compound & case & theory & remark & result \\
\hline
gaseous MoCl2(OEt) & name: dichloro(ethoxo)molybdenum & G0W0@ωB97X-D3(BJ)//ωB97X-D3(BJ) & not checked against measurements & ionisation energy of occupied level 19, counted from the highest, degenerate levels grouped 21.2 eV; ionisation energy of occupied level 20, counted from the highest, degenerate levels grouped 24.3 eV; ionisation energy of occupied level 21, counted from the highest, degenerate levels grouped 24.8 eV; ionisation energy of occupied level 22, counted from the highest, degenerate levels grouped 31.0 eV \\
gaseous Zr(NH2)(NMe2)2 & name: amidobis(dimethylamido)zirconium & G0W0@ωB97X-D3(BJ)//ωB97X-D3(BJ) & not checked against measurements & ionisation energy of occupied level 19, counted from the highest, degenerate levels grouped 34.5 eV; ionisation energy of occupied level 20, counted from the highest, degenerate levels grouped 35.6 eV \\
gaseous La(NH2)(OiPr)2 & name: amidodiisopropoxolanthanum & G0W0@ωB97X-D3(BJ)//ωB97X-D3(BJ) & not checked against measurements & ionisation energy of occupied level 19, counted from the highest, degenerate levels grouped 25.1 eV; ionisation energy of occupied level 20, counted from the highest, degenerate levels grouped 25.1 eV; ionisation energy of occupied level 21, counted from the highest, degenerate levels grouped 25.7 eV; ionisation energy of occupied level 22, counted from the highest, degenerate levels grouped 29.4 eV \\
gaseous OCH2CF3 & name: 2,2,2-trifluoroethoxyl radical & G0W0@ωB97X-D3(BJ)//ωB97X-D3(BJ) & not checked against measurements & ionisation energy of occupied level 19, counted from the highest, degenerate levels grouped 31.9 eV; ionisation energy of occupied level 20, counted from the highest, degenerate levels grouped 33.5 eV; ionisation energy of occupied level 21, counted from the highest, degenerate levels grouped 38.6 eV; ionisation energy of occupied level 22, counted from the highest, degenerate levels grouped 41.4 eV \\
gaseous MoO(NMe2)2 & name: bis(dimethylamido)oxomolybdenum & G0W0@ωB97X-D3(BJ)//ωB97X-D3(BJ) & not checked against measurements & ionisation energy of occupied level 19, counted from the highest, degenerate levels grouped 27.7 eV \\
gaseous MnCl(CO)2 & name: dicarbonylchloromanganese & G0W0@ωB97X-D3(BJ)//ωB97X-D3(BJ) & not checked against measurements & ionisation energy of occupied level 19, counted from the highest, degenerate levels grouped 35.8 eV \\
gaseous Ni(EtCp)(OH) & name: (ethylcyclopentadienyl)(hydroxo)nickel & G0W0@ωB97X-D3(BJ)//ωB97X-D3(BJ) & not checked against measurements & ionisation energy of occupied level 19, counted from the highest, degenerate levels grouped 13.5 eV; ionisation energy of occupied level 20, counted from the highest, degenerate levels grouped 13.6 eV; ionisation energy of occupied level 21, counted from the highest, degenerate levels grouped 13.7 eV; ionisation energy of occupied level 22, counted from the highest, degenerate levels grouped 13.9 eV; ionisation energy of occupied level 23, counted from the highest, degenerate levels grouped 13.9 eV; ionisation energy of occupied level 24, counted from the highest, degenerate levels grouped 13.9 eV \\
gaseous NiBr(NH2) & name: amidobromonickel & G0W0@ωB97X-D3(BJ)//ωB97X-D3(BJ) & not checked against measurements & ionisation energy of occupied level 19, counted from the highest, degenerate levels grouped 23.0 eV; ionisation energy of occupied level 20, counted from the highest, degenerate levels grouped 26.7 eV \\